SnReS3Se (space group P3m1), uniaxial [0001] strain of -1.2%; PBE+D3(BJ); a: 3.443 Å; c-axis length: 11.70 Å; mass density: 6.637 g/cc; average nearest-neighbor distance: 2.519 Å; distance from tin to the closest atom in its first coordination shell: 2.567 Å; maximum first-shell bond length around tin: 2.689 Å
ordered GaTe0.125Se0.875 (space group P3m1), uniaxial [11-20] strain of +1.5%; PBE+D3(BJ); a: 3.818 Å; c-axis length: 31.87 Å; mass density: 5.065 g/cc; average nearest-neighbor distance: 2.473 Å; distance from tellurium to the closest atom in its first coordination shell: 2.611 Å; maximum first-shell bond length around tellurium: 2.617 Å
MnIr3 (space group Cmcm); GGA-PBEsol; a: 5.380 Å; lattice parameter b: 9.325 Å; c-axis length: 4.266 Å; mass density: 19.60 g/cc; average nearest-neighbor distance: 2.625 Å; distance from iridium to the closest atom in its first coordination shell: 2.625 Å
VNbSe4 (space group Cmmm), +2% biaxial strain parallel to (001); GGA-PBEsol; a: 8.843 Å; lattice parameter b: 8.908 Å; c-axis length: 3.307 Å; mass density: 5.860 g/cc; average nearest-neighbor distance: 2.480 Å; distance from vanadium to the closest atom in its first coordination shell: 2.428 Å